First-principles data

the cleavage of the Ge-H bond in GeH(GeH3)(OH)-H (Ge cluster model) by aqueous OH⁻ (explicit solvation by 3 further H2O, 1 mol dm⁻³ etchant, by an associative mechanism) was studied in ωB97M-V/SMD//B3LYP-D4 (remark: this method missed its lab check), where its electronic energy of the reactant complex relative to the separated reactants equals -44.6 kJ/mol, its electronic energy of the first transition state relative to the separated reactants (Ge-O forms and H transfer) equals -14.8 kJ/mol, its electronic energy of the first intermediate relative to the separated reactants (adduct) equals -38.2 kJ/mol, its electronic energy of the second transition state relative to the separated reactants (Ge-H breaks) equals 39.5 kJ/mol, its electronic energy of the second intermediate relative to the separated reactants (with the bond broken and a new group on the center) equals 24.2 kJ/mol and its electronic energy of the third transition state relative to the separated reactants (H transfer) equals 39.0 kJ/mol.
Within ωB97M-V/SMD//B3LYP-D4, the aqueous oxidation of the Ge-Si bond of Ge(GeH3)(SiH3)(OH)-SiH3 (a cluster model of SiGe) by H2O2 (3 further explicit waters, etchant at 1 mol/L, multistep oxidation) (remark: this method missed its lab check) is found to have an electronic energy of the reactant complex relative to the separated reactants of -37.3 kJ/mol, an electronic energy of the first transition state relative to the separated reactants (Si-O forms and 2 H transfers) of 25.1 kJ/mol, an electronic energy of the first intermediate relative to the separated reactants (with the bond whole) of -6.7 kJ/mol, an electronic energy of the second intermediate relative to the separated reactants (with the bond broken and nothing in its place) of -18.5 kJ/mol, an electronic energy of the third transition state relative to the separated reactants (Ge-O forms and O-O breaks) of 26.1 kJ/mol and an electronic energy of the product complex relative to the separated reactants of -491.3 kJ/mol.